{"compound": "La3FeC3 (001) surface", "space_group": "No. 63", "system": "5.4 Å film", "method": "DFT-r2SCAN", "remark": "doubtful", "work function [eV]": 2.6}